Calculated properties

Q: What does DFT (PBEsol) give for Nb2VSi6 in C222?
A: The N(E) within ~0.4 eV of E$_F$ is 0.371 states/eV per atom.

Q: What does DFT (PBE) give for a neutral C interstitial in Sc4C3N in Pm-3m (32-atom cell)?
A: The N(E) within ~0.4 eV of E$_F$ is 0.502 states/eV per atom.

Q: What does DFT (PBE) give for TiTaV$_2$C$_4$ in P2/c, monoclinic?
A: The N(E) within ~0.4 eV of E$_F$ is 0.427 states/eV per atom.

Q: What does optB88-vdW give for a neutral Ga vacancy in InGaNAs in R3m (28-atom cell)?
A: The N(E) within ~0.4 eV of E$_F$ is 0.174 states/eV per atom.